Task: estimate the ωB97M-V//r2SCAN+rVV10 result for the etch step (*O)3Si(OH) + COF2(g) → (*O)3SiF + COF(OH)(g) (COF2 replacing OH) on α-cristobalite SiO2(101) with 4.9 single silanols per nm² (1.63 nm² cell) (remark: r2SCAN+rVV10 missed its lab check on barriers).
Answer: intrinsic barrier from the adsorbed state 1.28 eV, energy of the TS referenced to the separated reactants 0.86 eV and reverse activation energy from the adsorbed products 2.25 eV

Task: estimate the HSE06-D3(BJ)//r2SCAN+rVV10 result for the reaction Si2H6(g) → SiH3* + SiH3* (dissociative adsorption) at the two atoms of one dimer (bare Ge and bare Ge) on otherwise H-covered Si(001)-2×1 (2.36 nm² cell) (remark: r2SCAN+rVV10 missed its lab check on barriers).
Answer: forward reaction barrier from the adsorbed state 0.84 eV, apparent barrier referenced to separated reactants 0.25 eV, reverse barrier height E_b,rev 2.69 eV and overall activation energy, largest rise from any state to a later one 0.84 eV

Q: What does r2SCAN+rVV10 give for the etch step (*Si)3SiH + CF2(g) → (*Si)2SiH-CF2-*Si (CF2 inserting into the Si-Si back bond) on Si(111) with every top Si atom bearing a single H (1.15 nm² cell) (remark: this method missed its lab check on barriers)?
A: The intrinsic barrier from the adsorbed state is 0.44 eV, the energy of the TS referenced to the separated reactants is 0.32 eV, the transition-state energy relative to the final state, E_TS − E_FS is 1.56 eV and the overall energy barrier (largest energy rise from any state to any later state) is 0.44 eV.

Q: What does ωB97M-V//r2SCAN+rVV10 give for the reaction N-H* + N-Si(SiCl3)Cl2* → (N)2Si(SiCl3)Cl* + HCl (later ligand exchange; following N-H* + Si2Cl6 → N-Si(SiCl3)Cl2* + HCl; the grafted Si is bonded to one NH of the surface; SiCl3 = trichlorosilyl) on β-Si3N4(0001) with 6.0 surface NH2 and 6.0 surface NH species per square nanometre (1.50 nm² cell) (remark: r2SCAN+rVV10 missed its lab check on barriers; may be largely strain; the saddle may be that of another motion)?
A: The E_a is 1.52 eV.